Relaxed structures from a DFT study of NO on S's site in free-standing monolayer 1T-HfS2

They can include metastable forms and reference structures, such as a clean host or a free molecule. Learned potentials proposed many of the starting structures, and made any amorphous part.

A slab (Hf36NOS71, charge +2, net moment 1 μB), relaxed in r2SCAN+rVV10:
109
Lattice="21.7999 0 0 -10.8999 18.8793 0 0 0 19" pbc="T T F"
S 10.9 16.57 7.515
S 1.767 1.081 7.618
S 20.033 1.081 7.616
S 0 4.194 7.559
S 3.748 4.269 7.577
S 18.052 4.269 7.576
S -1.857 7.372 7.642
S 1.857 7.372 7.642
S 5.462 1.073 7.681
S 9.087 1.072 7.733
S 12.712 1.072 7.732
S 16.338 1.074 7.679
S 7.287 4.216 7.747
S 14.514 4.216 7.746
S 5.487 7.361 7.731
S 16.313 7.36 7.731
S -3.66 10.498 7.715
S 0 10.509 7.678
S 3.66 10.497 7.715
S -5.465 13.625 7.722
S -1.822 13.647 7.707
S 1.822 13.647 7.706
S 5.465 13.624 7.721
S 9.087 13.59 7.733
S 12.714 13.591 7.734
S -7.274 16.758 7.673
S -3.631 16.791 7.698
S 0 16.797 7.716
S 3.631 16.791 7.696
S 7.274 16.758 7.67
S 10.9 4.215 7.769
S 9.094 7.348 7.789
S 12.706 7.348 7.789
S 7.285 10.478 7.76
S 10.9 10.471 7.788
S 14.515 10.478 7.76
Hf 10.9 18.578 8.739
Hf 1.975 3.275 8.834
Hf 19.824 3.275 8.832
Hf 0.001 6.337 8.988
Hf -3.667 6.365 9.131
Hf 3.668 6.366 9.131
Hf -1.811 9.469 9.105
Hf 1.811 9.47 9.105
Hf -3.626 12.598 9.147
Hf 0 12.604 9.135
Hf 3.625 12.599 9.146
Hf -9.03 15.649 9.149
Hf 9.03 15.649 9.148
Hf -5.431 15.737 9.119
Hf -1.811 15.74 9.147
Hf 1.811 15.74 9.147
Hf 5.431 15.737 9.117
Hf -7.262 18.877 9.056
Hf -3.628 18.876 9.133
Hf 3.628 18.876 9.131
Hf 7.263 18.877 9.053
Hf 10.9 0.002 9.162
Hf 5.508 3.147 9.16
Hf 16.292 3.146 9.159
Hf 9.099 3.151 9.194
Hf 12.701 3.151 9.193
Hf 7.283 6.303 9.217
Hf 10.9 6.299 9.237
Hf 14.518 6.302 9.216
Hf 9.088 9.434 9.237
Hf 12.712 9.433 9.237
Hf -5.458 9.459 9.184
Hf 5.458 9.46 9.184
Hf -7.252 12.561 9.186
Hf 7.253 12.561 9.185
Hf 10.9 12.558 9.215
N 0.007 2.515 10.371
S -1.779 5.183 10.437
S 1.779 5.185 10.437
S -9.189 17.889 10.418
S 9.188 17.889 10.417
S 3.52 2.139 10.452
S 18.28 2.139 10.45
S 0 8.351 10.508
S -5.503 17.858 10.541
S 5.503 17.858 10.539
S 7.239 2.088 10.604
S 10.9 2.089 10.625
S 14.56 2.088 10.603
S 5.409 5.24 10.586
S 16.391 5.24 10.586
S -3.601 8.387 10.583
S 3.6 8.388 10.583
S 7.245 8.396 10.647
S 14.555 8.395 10.647
S -5.432 11.547 10.616
S -1.808 11.533 10.569
S 1.808 11.533 10.569
S 5.432 11.548 10.616
S 9.072 11.551 10.648
S 12.728 11.551 10.648
S -7.259 14.707 10.597
S -3.642 14.701 10.578
S 0 14.69 10.582
S 3.642 14.702 10.577
S 7.258 14.707 10.595
S 10.899 14.713 10.58
S -1.833 17.837 10.586
S 1.834 17.837 10.585
S 9.073 5.234 10.652
S 12.727 5.234 10.652
S 10.9 8.392 10.676
O 0 2.224 11.485

A slab (Hf36NOS71, net moment 1 μB), relaxed in r2SCAN+rVV10:
109
Lattice="21.7999 0 0 -10.8999 18.8793 0 0 0 19" pbc="T T F"
S 1.846 0.994 7.483
S 19.899 1.014 7.584
S -0.007 4.279 7.58
S 3.683 4.191 7.742
S 18.183 4.19 7.725
S -7.257 16.752 7.715
S 7.247 16.754 7.75
S 10.894 16.784 7.698
S 12.71 1.05 7.813
S 5.511 1.111 7.773
S 9.094 1.051 7.806
S 16.317 1.051 7.754
S 10.899 4.197 7.819
S 14.533 4.2 7.798
S 5.453 7.34 7.802
S 9.08 7.339 7.824
S 12.716 7.345 7.823
S 16.353 7.344 7.805
S -1.817 7.353 7.778
S 1.828 7.353 7.779
S -3.634 10.49 7.827
S -0.001 10.487 7.823
S 3.638 10.484 7.824
S 7.263 10.483 7.826
S 10.9 10.488 7.823
S 14.537 10.492 7.828
S -5.451 13.641 7.82
S -1.82 13.632 7.828
S 1.815 13.63 7.826
S 5.446 13.624 7.815
S 9.082 13.626 7.792
S 12.717 13.637 7.794
S -3.633 16.78 7.809
S -0.001 16.784 7.823
S 3.624 16.777 7.809
S 7.185 4.151 7.884
Hf 3.605 0.031 9.003
Hf -0.013 0.111 9.034
Hf 1.738 3.073 8.958
Hf 18.163 0.002 9.13
Hf -1.713 3.082 9.069
Hf 7.259 0.012 9.226
Hf 14.532 0.004 9.241
Hf 16.378 3.146 9.185
Hf 9.047 3.156 9.231
Hf -3.617 6.261 9.195
Hf 0.005 6.279 9.169
Hf 3.627 6.253 9.186
Hf 7.254 6.254 9.233
Hf 14.541 6.286 9.243
Hf 10.897 12.595 9.238
Hf 5.449 15.731 9.237
Hf -5.459 15.751 9.244
Hf 9.092 15.758 9.173
Hf 12.692 15.771 9.173
Hf 10.895 0.012 9.265
Hf 12.713 3.143 9.253
Hf 10.898 6.289 9.261
Hf -5.447 9.434 9.263
Hf -1.817 9.433 9.255
Hf 1.825 9.429 9.25
Hf 5.452 9.423 9.27
Hf 9.074 9.431 9.264
Hf 12.716 9.442 9.26
Hf -7.273 12.601 9.253
Hf -3.638 12.59 9.264
Hf 0 12.583 9.26
Hf 3.635 12.58 9.261
Hf 7.269 12.589 9.253
Hf -1.817 15.74 9.253
Hf 1.815 15.734 9.256
Hf 5.302 3.073 9.446
O 0.02 2.088 9.714
N 3.402 2.022 10.006
S 9.151 17.92 10.545
S -9.115 17.965 10.516
S 18.275 2.099 10.561
S -1.768 5.135 10.576
S 1.788 5.056 10.552
S 10.903 14.737 10.635
S -5.549 17.906 10.603
S 5.491 17.852 10.637
S 7.296 2.061 10.707
S 10.903 2.105 10.686
S 14.575 2.106 10.659
S 9.076 5.24 10.69
S 12.729 5.242 10.687
S 16.385 5.22 10.65
S 5.407 5.292 10.702
S -3.621 8.347 10.67
S 0.005 8.331 10.658
S 3.618 8.348 10.67
S 7.265 8.38 10.692
S 10.901 8.391 10.697
S 14.539 8.381 10.691
S -5.458 11.542 10.694
S -1.82 11.526 10.696
S 1.816 11.524 10.694
S 5.455 11.537 10.694
S 9.09 11.552 10.687
S 12.711 11.555 10.687
S -7.304 14.733 10.653
S -3.655 14.704 10.687
S -0.004 14.685 10.693
S 3.643 14.689 10.687
S 7.297 14.717 10.655
S -1.83 17.834 10.684
S 1.828 17.835 10.688
S 4.005 2.314 11.517

A slab (Hf36NOS71, net moment 1 μB), relaxed in r2SCAN+rVV10:
109
Lattice="21.7999 0 0 -10.8999 18.8793 0 0 0 19" pbc="T T F"
S 1.875 1.004 7.526
S 3.639 4.157 7.529
S 19.924 1.014 7.575
S -0.045 4.34 7.608
S 5.471 1.029 7.671
S 9.09 1.043 7.735
S 16.327 1.057 7.715
S 7.277 4.195 7.691
S 10.908 4.194 7.745
S 18.186 4.195 7.699
S 5.453 7.346 7.669
S 9.082 7.342 7.737
S 1.741 7.371 7.722
S 3.63 10.49 7.749
S 9.082 13.632 7.738
S 12.714 13.633 7.742
S -7.261 16.762 7.702
S -3.631 16.77 7.745
S 7.256 16.76 7.708
S 10.901 16.808 7.678
S 12.715 1.051 7.753
S 14.542 4.198 7.75
S -1.745 7.311 7.828
S 12.724 7.34 7.762
S 16.369 7.335 7.768
S -3.638 10.486 7.775
S -0.013 10.499 7.758
S 7.254 10.48 7.752
S 10.9 10.486 7.757
S 14.539 10.483 7.773
S -5.452 13.628 7.763
S -1.822 13.631 7.772
S 1.809 13.633 7.766
S 5.447 13.628 7.752
S -0.003 16.778 7.761
S 3.627 16.778 7.752
Hf 1.73 3.118 8.917
Hf 0.008 0.128 9.046
Hf -1.706 3.094 9.034
Hf 3.603 6.236 8.967
Hf 3.629 0.005 9.083
Hf 18.17 0.007 9.1
Hf 5.421 3.139 9.063
Hf 7.251 6.278 9.142
Hf 9.099 15.764 9.133
Hf 12.697 15.761 9.132
Hf 7.264 -0.001 9.162
Hf 10.902 0.001 9.19
Hf 14.54 0.004 9.184
Hf 9.078 3.143 9.162
Hf 12.729 3.146 9.191
Hf 16.391 3.151 9.16
Hf -3.583 6.275 9.165
Hf 10.903 6.29 9.181
Hf 14.556 6.282 9.199
Hf -5.443 9.43 9.218
Hf -1.814 9.41 9.189
Hf 1.812 9.432 9.172
Hf 5.432 9.425 9.182
Hf 9.075 9.434 9.18
Hf 12.717 9.436 9.198
Hf -7.271 12.592 9.199
Hf -3.631 12.578 9.214
Hf -0.009 12.578 9.215
Hf 3.626 12.585 9.193
Hf 7.266 12.591 9.185
Hf 10.897 12.593 9.183
Hf -5.457 15.73 9.181
Hf -1.821 15.73 9.199
Hf 1.816 15.732 9.196
Hf 5.454 15.733 9.18
Hf 0.111 6.241 9.395
O 0.04 2.116 9.707
N 1.921 5.086 9.943
S 18.265 2.092 10.533
S 3.512 2.152 10.462
S 5.362 5.225 10.506
S -9.128 17.922 10.52
S 9.144 17.912 10.524
S 7.21 2.119 10.561
S 10.887 2.106 10.615
S 14.561 2.102 10.611
S -1.809 5.094 10.606
S 9.051 5.24 10.596
S 12.713 5.242 10.625
S 16.377 5.224 10.615
S 3.611 8.27 10.553
S -3.623 8.36 10.638
S 7.246 8.36 10.599
S 10.887 8.384 10.623
S 14.53 8.381 10.639
S -5.46 11.539 10.644
S -1.822 11.536 10.644
S 1.824 11.529 10.63
S 5.448 11.514 10.618
S 9.079 11.536 10.618
S 12.705 11.545 10.628
S -7.296 14.716 10.606
S -3.649 14.697 10.633
S -0.002 14.691 10.638
S 3.643 14.685 10.626
S 7.291 14.704 10.6
S 10.899 14.72 10.591
S -1.833 17.845 10.619
S 1.821 17.838 10.626
S 5.483 17.845 10.59
S -5.49 17.864 10.576
S 0.013 8.449 10.663
S 1.394 5.436 11.474

A slab (Hf36NOS71, net moment 1 μB), relaxed in r2SCAN+rVV10:
109
Lattice="21.7999 0 0 -10.8999 18.8793 0 0 0 19" pbc="T T F"
S -0.043 4.288 7.545
S 19.922 0.988 7.608
S 1.923 0.894 7.658
S 16.318 1.036 7.745
S 18.161 4.187 7.681
S -1.84 7.378 7.718
S 12.697 1.04 7.823
S 3.718 4.201 7.761
S 14.512 4.199 7.778
S 1.852 7.366 7.753
S 12.683 7.354 7.835
S 16.323 7.357 7.765
S -3.649 10.505 7.804
S 0.007 10.501 7.799
S 3.656 10.486 7.843
S 14.508 10.514 7.843
S -1.819 13.646 7.838
S 1.825 13.631 7.836
S 5.46 13.619 7.848
S 7.267 16.739 7.79
S 3.631 16.767 7.821
S 10.92 16.78 7.81
S 9.051 1.029 7.905
S 10.873 4.194 7.856
S 5.467 7.332 7.871
S 9.042 7.328 7.893
S 7.263 10.483 7.883
S 10.877 10.502 7.878
S 9.087 13.634 7.862
S -5.464 13.65 7.863
S 12.71 13.681 7.884
S -3.633 16.813 7.907
S -0.007 16.781 7.858
S 5.451 1.052 8.039
S 7.157 4.136 7.988
S -7.26 16.885 7.971
Hf -1.693 3.097 9.048
Hf 1.794 3.053 8.951
Hf 18.175 0.01 9.146
Hf 0.01 0.146 9.11
Hf 0.003 6.261 9.097
Hf 18.179 6.263 9.128
Hf 14.538 0.006 9.24
Hf 16.382 3.149 9.153
Hf 3.592 6.243 9.224
Hf 14.535 6.285 9.218
Hf -5.45 9.436 9.236
Hf -1.822 9.427 9.213
Hf 1.809 9.425 9.242
Hf 10.899 0.007 9.303
Hf 9.031 3.141 9.312
Hf 12.709 3.142 9.254
Hf 7.231 6.241 9.34
Hf 10.886 6.28 9.292
Hf 5.44 9.414 9.319
Hf 9.069 9.429 9.324
Hf 12.71 9.443 9.284
Hf -7.271 12.608 9.303
Hf -3.642 12.595 9.27
Hf -0.005 12.578 9.26
Hf 3.635 12.578 9.282
Hf 7.271 12.591 9.311
Hf 10.9 12.611 9.313
Hf -1.825 15.729 9.306
Hf 1.816 15.732 9.272
Hf 5.457 15.735 9.263
Hf -9.076 15.804 9.31
Hf -5.472 15.769 9.315
Hf 9.108 15.774 9.258
Hf 7.267 -0.001 9.434
Hf 3.618 0.159 9.553
Hf 5.26 3.066 9.561
O -0.01 2.12 9.735
N 3.231 2.248 10.124
S 18.261 2.123 10.544
S 1.73 5.132 10.538
S -1.787 5.163 10.531
S 14.583 2.111 10.647
S 16.387 5.229 10.611
S -3.627 8.34 10.63
S -0.018 8.334 10.616
S 9.113 17.933 10.605
S 10.941 2.099 10.724
S 12.743 5.241 10.692
S 3.589 8.357 10.694
S 10.907 8.384 10.736
S 14.548 8.371 10.682
S -5.447 11.515 10.705
S -1.815 11.506 10.681
S 1.808 11.515 10.697
S 5.442 11.538 10.737
S 12.715 11.536 10.736
S -3.618 14.648 10.734
S 0.018 14.661 10.715
S 3.644 14.685 10.708
S 7.278 14.715 10.711
S 10.885 14.722 10.735
S 1.85 17.828 10.707
S -9.225 17.95 10.742
S 5.484 17.859 10.651
S 7.369 2.088 10.84
S 9.089 5.246 10.759
S 5.355 5.274 10.796
S 7.252 8.385 10.764
S 9.083 11.546 10.751
S -7.29 14.691 10.753
S -5.392 17.733 10.84
S -1.757 17.795 10.78
S 4.177 1.78 11.455

A slab (Hf36NOS71, net moment 1 μB), relaxed in r2SCAN+rVV10:
109
Lattice="21.7999 0 0 -10.8999 18.8793 0 0 0 19" pbc="T T F"
S 1.915 1.044 7.84
S 19.927 1.088 7.775
S 0.03 4.327 7.804
S 3.662 4.199 7.931
S 18.164 4.234 7.904
S -1.813 7.403 7.938
S 1.851 7.388 7.945
S 9.093 13.442 7.871
S 5.473 1.029 8.012
S 16.347 1.064 7.974
S 7.293 4.168 8.015
S 10.917 4.162 8.045
S 14.526 4.194 8
S 5.477 7.324 7.979
S 9.102 7.295 8.005
S 12.724 7.318 8.004
S 16.344 7.365 7.975
S 7.272 10.419 7.979
S 10.921 10.417 7.977
S -3.627 10.523 8.003
S 0.014 10.525 8.003
S 3.652 10.496 7.994
S 14.541 10.491 8.002
S 5.464 13.628 7.992
S 12.721 13.627 7.977
S -5.439 13.654 8.02
S -1.805 13.661 8.041
S 1.832 13.659 8.03
S -7.261 16.779 7.999
S 7.307 16.801 7.998
S 10.856 16.818 7.974
S 9.107 1.031 8.064
S 12.751 1.032 8.068
S -3.621 16.788 8.057
S 0.021 16.792 8.069
S 3.661 16.798 8.051
Hf 9.11 15.531 9.142
Hf 18.198 0.117 9.318
Hf 0.017 0.294 9.3
Hf -1.641 3.134 9.312
Hf 1.682 3.113 9.348
Hf -3.593 6.284 9.349
Hf 0.015 6.314 9.337
Hf 3.615 0.025 9.421
Hf 5.406 3.15 9.406
Hf 16.416 3.204 9.376
Hf 3.621 6.251 9.371
Hf 7.264 6.26 9.438
Hf 14.561 6.292 9.428
Hf -5.425 9.44 9.43
Hf 1.827 9.438 9.427
Hf 5.442 9.391 9.431
Hf 9.092 9.382 9.433
Hf 12.745 9.405 9.435
Hf -1.806 9.452 9.428
Hf 7.258 12.496 9.406
Hf 10.935 12.499 9.391
Hf -7.256 12.592 9.429
Hf 3.642 12.574 9.436
Hf 5.478 15.719 9.44
Hf 12.689 15.765 9.378
Hf 7.263 0.009 9.498
Hf 10.915 0.004 9.514
Hf 14.565 0.016 9.514
Hf 9.083 3.134 9.49
Hf 12.749 3.143 9.489
Hf 10.915 6.263 9.46
Hf -3.627 12.597 9.465
Hf 0.01 12.594 9.464
Hf -5.462 15.744 9.472
Hf -1.81 15.742 9.497
Hf 1.841 15.737 9.487
N 0.008 2.169 10.03
O 9.161 18.514 10.464
S 3.556 2.119 10.819
S 18.259 2.148 10.775
S -1.771 5.23 10.77
S 1.788 5.224 10.789
S 16.405 5.257 10.839
S -3.614 8.38 10.842
S 0.011 8.388 10.837
S 3.633 8.362 10.849
S 9.1 11.5 10.84
S 7.32 14.612 10.798
S 10.884 14.626 10.787
S 5.601 17.85 10.847
S -9.212 17.904 10.784
S 7.239 2.112 10.898
S 10.923 2.105 10.931
S 14.61 2.126 10.887
S 5.426 5.234 10.855
S 9.086 5.242 10.901
S 12.753 5.251 10.897
S 7.271 8.364 10.873
S 10.916 8.374 10.88
S 14.559 8.384 10.875
S -5.455 11.543 10.878
S -1.807 11.542 10.889
S 1.841 11.537 10.881
S 5.466 11.508 10.864
S 12.722 11.521 10.862
S -7.319 14.701 10.861
S -3.644 14.69 10.912
S 0.025 14.686 10.918
S 3.689 14.678 10.892
S -5.492 17.845 10.894
S -1.809 17.835 10.938
S 1.868 17.832 10.937
S 9.127 17.059 11.225

A slab (Hf36NOS71, charge +1), relaxed in r2SCAN+rVV10:
109
Lattice="21.7999 0 0 -10.8999 18.8793 0 0 0 19" pbc="T T F"
S 9.117 13.443 7.773
S 19.989 0.998 7.919
S 1.936 1.067 7.875
S 16.258 1.126 7.937
S 3.664 4.203 7.943
S 0.002 4.297 7.873
S 7.284 10.373 7.931
S 3.617 10.466 7.942
S 5.42 13.612 7.877
S 7.263 16.825 7.877
S 5.547 1.072 7.984
S 7.329 4.19 8.029
S 18.164 4.21 8.019
S 5.481 7.303 7.97
S -1.838 7.38 8.009
S 1.818 7.361 7.961
S 10.936 10.347 7.96
S -0.029 10.501 8.013
S 1.784 13.646 7.981
S -7.216 16.807 7.972
S 3.609 16.82 7.999
S 10.885 16.874 7.964
S 9.133 1.059 8.076
S 12.74 1.064 8.101
S 10.942 4.187 8.118
S 14.536 4.205 8.104
S 9.13 7.298 8.052
S 12.733 7.332 8.115
S 16.332 7.357 8.087
S -3.658 10.51 8.065
S 14.515 10.497 8.106
S -1.845 13.65 8.051
S -5.478 13.652 8.071
S 12.655 13.701 8.088
S -3.626 16.789 8.061
S -0.007 16.807 8.055
Hf 9.044 15.556 8.963
Hf 18.023 0.147 9.17
Hf 10.888 12.347 9.24
Hf 7.213 12.49 9.281
Hf 5.43 15.696 9.337
Hf 3.683 0.082 9.37
Hf 0.105 0.273 9.441
Hf -1.622 3.087 9.419
Hf 1.704 3.124 9.391
Hf 5.429 3.173 9.408
Hf -3.583 6.275 9.442
Hf 0.008 6.293 9.395
Hf 3.614 6.255 9.372
Hf 1.803 9.426 9.419
Hf 5.411 9.391 9.372
Hf 3.609 12.558 9.357
Hf 1.814 15.716 9.434
Hf -9.043 15.911 9.356
Hf 7.283 0.022 9.502
Hf 10.894 0.005 9.528
Hf 9.093 3.143 9.534
Hf 16.405 3.23 9.498
Hf 7.254 6.253 9.457
Hf 14.56 6.291 9.54
Hf 9.035 9.346 9.478
Hf -1.818 9.444 9.485
Hf -5.427 9.452 9.514
Hf -7.284 12.628 9.506
Hf -3.648 12.599 9.503
Hf -0.015 12.58 9.454
Hf -1.811 15.739 9.493
Hf -5.43 15.763 9.51
Hf 3.594 18.87 9.535
Hf 12.74 3.143 9.578
Hf 10.911 6.264 9.559
Hf 12.768 9.385 9.567
N 0.052 2.167 10.121
S 7.301 14.597 10.641
S 18.253 2.006 10.798
S 3.611 2.136 10.826
S 1.809 5.232 10.826
S 3.635 8.379 10.83
S 1.845 11.542 10.845
S 5.46 11.526 10.778
S 9.086 11.573 10.77
S 3.687 14.663 10.814
S 5.605 17.812 10.769
S -8.998 17.939 10.828
O 9.777 18.199 10.829
S 7.246 2.118 10.914
S 14.602 2.079 10.945
S -1.762 5.202 10.853
S 5.427 5.251 10.868
S -3.617 8.384 10.921
S 0.017 8.388 10.87
S 7.231 8.391 10.883
S 10.876 8.402 10.949
S -5.482 11.572 10.944
S -1.813 11.552 10.916
S 12.61 11.591 10.882
S -3.643 14.702 10.939
S 0.026 14.68 10.899
S -7.352 14.758 10.885
S -1.803 17.828 10.947
S 1.855 17.791 10.939
S -5.451 17.871 10.893
S 10.912 2.087 10.981
S 9.063 5.249 10.954
S 12.743 5.247 10.996
S 16.408 5.245 10.956
S 14.553 8.399 10.992
S 10.73 15.135 10.968
S 9.304 16.745 11.227

A slab (Hf36NOS71, charge +1), relaxed in r2SCAN+rVV10:
109
Lattice="21.7999 0 0 -10.8999 18.8793 0 0 0 19" pbc="T T F"
S 1.847 0.985 7.615
S 19.975 1.031 7.611
S -0.038 4.315 7.628
S 18.006 4.314 7.61
S 10.902 16.642 7.611
S 16.294 1.091 7.71
S 3.844 4.368 7.674
S 9.089 13.579 7.75
S 7.26 16.743 7.688
S -7.254 16.792 7.739
S -3.619 16.793 7.744
S 3.623 16.79 7.736
S 5.459 1.05 7.771
S 9.097 1.093 7.802
S 12.703 1.088 7.791
S 14.509 4.224 7.824
S 16.36 7.337 7.84
S 10.898 10.447 7.836
S -3.642 10.478 7.792
S 0.043 10.485 7.815
S 3.627 10.475 7.848
S 7.278 10.463 7.834
S 14.529 10.454 7.813
S -5.454 13.616 7.751
S -1.805 13.635 7.759
S 1.825 13.634 7.776
S 5.452 13.612 7.767
S 12.72 13.587 7.757
S 0.006 16.803 7.762
S 7.302 4.235 7.864
S 10.896 4.22 7.862
S -1.734 7.305 7.898
S 9.065 7.325 7.897
S 12.71 7.327 7.869
S 5.394 7.308 7.966
S 1.845 7.351 7.973
Hf 19.785 3.281 8.751
Hf 1.963 3.381 8.823
Hf 18.119 0.003 9.039
O 0.88 1.577 8.966
Hf 10.803 18.627 8.972
Hf 9.034 15.628 9.141
Hf -5.416 15.696 9.147
Hf 7.312 -0.001 9.187
Hf 10.909 0.001 9.221
Hf 5.483 3.145 9.234
Hf 16.281 3.15 9.237
Hf -1.776 9.431 9.207
Hf 7.241 12.543 9.228
Hf -3.604 12.571 9.197
Hf 0.004 12.592 9.222
Hf 3.637 12.588 9.234
Hf 10.904 12.555 9.231
Hf 14.544 12.564 9.21
Hf -9.049 15.673 9.165
Hf -1.803 15.728 9.186
Hf 1.814 15.725 9.191
Hf 5.434 15.725 9.155
Hf 3.616 18.866 9.177
Hf 9.085 3.166 9.307
Hf 12.692 3.158 9.276
Hf 10.89 6.301 9.332
Hf 14.533 6.302 9.304
Hf -3.614 6.38 9.273
Hf 5.431 9.416 9.29
Hf 9.076 9.434 9.305
Hf 12.715 9.427 9.288
Hf -5.445 9.459 9.256
Hf 1.824 9.468 9.349
Hf -7.164 18.825 9.253
Hf 7.239 6.313 9.352
Hf 0.138 6.231 9.463
Hf 3.537 6.26 9.525
N 1.828 4.886 10.075
S 18.296 2.128 10.44
S 3.515 2.137 10.479
S -9.16 17.847 10.509
S 9.094 17.857 10.51
S -1.806 5.02 10.566
S -7.259 14.697 10.615
S -3.635 14.698 10.618
S 0.001 14.711 10.64
S 3.648 14.725 10.633
S 7.267 14.716 10.62
S 10.894 14.704 10.601
S -5.425 17.804 10.645
S -1.816 17.824 10.64
S 1.835 17.832 10.637
S 5.495 17.857 10.567
S 7.251 2.064 10.678
S 10.914 2.075 10.705
S 14.561 2.073 10.667
S 12.734 5.233 10.738
S 16.388 5.218 10.679
S -3.617 8.4 10.7
S 10.91 8.405 10.746
S 14.553 8.402 10.717
S -0.057 8.503 10.747
S -5.437 11.559 10.662
S -1.823 11.572 10.651
S 1.814 11.617 10.705
S 5.459 11.594 10.694
S 9.085 11.566 10.689
S 12.73 11.56 10.679
S 5.439 5.171 10.785
S 9.087 5.233 10.767
S 7.271 8.412 10.762
S 3.673 8.532 10.803
S 1.795 5.937 11.39

A slab (Hf36NOS71, charge +1), relaxed in r2SCAN+rVV10:
109
Lattice="21.7999 0 0 -10.8999 18.8793 0 0 0 19" pbc="T T F"
S 3.866 4.383 7.618
S 1.793 0.98 7.651
S 5.51 1.08 7.747
S -0.111 4.283 7.733
S 10.888 16.652 7.731
S 19.955 1.059 7.829
S 18.051 4.272 7.845
S -5.449 13.609 7.841
S 12.715 13.575 7.835
S -7.262 16.729 7.757
S -3.612 16.782 7.802
S 9.112 1.087 7.862
S 12.725 1.085 7.898
S 16.368 1.059 7.929
S 7.312 4.24 7.884
S 10.911 4.219 7.934
S 9.08 7.337 7.946
S 16.347 7.341 7.938
S -3.64 10.477 7.894
S 0.031 10.489 7.906
S 3.624 10.49 7.918
S 7.282 10.483 7.91
S 10.903 10.461 7.919
S 14.532 10.457 7.903
S -1.804 13.633 7.851
S 1.824 13.64 7.878
S 5.456 13.635 7.877
S 9.085 13.612 7.877
S 0.012 16.8 7.856
S 3.637 16.8 7.876
S 7.259 16.816 7.892
S 14.526 4.214 7.952
S -1.752 7.301 7.996
S 5.407 7.326 7.987
S 12.72 7.331 7.958
S 1.836 7.371 8
Hf 2.025 3.332 8.688
Hf 3.668 0.022 9.079
Hf 11.016 18.632 9.098
O -0.854 1.598 9.186
Hf 5.512 3.151 9.247
Hf 19.85 3.368 9.17
Hf -9.028 15.635 9.222
Hf -5.428 15.73 9.221
Hf -3.617 18.869 9.233
Hf 10.89 0.002 9.305
Hf 14.494 0 9.316
Hf 9.097 3.164 9.349
Hf -1.775 9.428 9.312
Hf 5.431 9.42 9.344
Hf -7.243 12.561 9.299
Hf -3.608 12.583 9.29
Hf 0 12.59 9.318
Hf 3.631 12.58 9.329
Hf 7.253 12.554 9.329
Hf 10.894 12.56 9.33
Hf -1.809 15.729 9.273
Hf 1.808 15.728 9.301
Hf 5.427 15.701 9.294
Hf 9.055 15.673 9.307
Hf 12.702 3.161 9.379
Hf 16.304 3.159 9.4
Hf 7.24 6.32 9.376
Hf 10.886 6.304 9.4
Hf 14.521 6.303 9.416
Hf -3.646 6.399 9.363
Hf 9.074 9.437 9.369
Hf 12.713 9.434 9.377
Hf -5.443 9.468 9.359
Hf 1.825 9.462 9.422
Hf 7.169 18.823 9.425
Hf 0.178 6.22 9.502
Hf 3.538 6.24 9.513
N 1.859 4.841 9.996
S 3.469 2.163 10.431
S -9.059 17.855 10.604
S -5.5 17.866 10.616
S 7.224 2.074 10.71
S 18.239 2.129 10.707
S -1.823 11.57 10.748
S -7.252 14.708 10.698
S -3.647 14.714 10.699
S -0.012 14.711 10.737
S 3.632 14.707 10.75
S 7.269 14.7 10.749
S 10.934 14.701 10.71
S -1.844 17.837 10.71
S 1.805 17.833 10.749
S 9.18 17.851 10.652
S 10.885 2.082 10.782
S 14.526 2.08 10.802
S -1.778 5.165 10.794
S 5.434 5.163 10.788
S 9.07 5.233 10.81
S 12.713 5.241 10.834
S 16.373 5.255 10.817
S -3.622 8.42 10.806
S 7.266 8.399 10.81
S 10.899 8.404 10.82
S 14.545 8.414 10.814
S -0.029 8.472 10.821
S 3.676 8.489 10.839
S -5.439 11.57 10.762
S 1.815 11.602 10.793
S 5.457 11.574 10.774
S 9.087 11.555 10.782
S 12.733 11.562 10.767
S 5.415 17.807 10.798
S 1.845 5.82 11.382
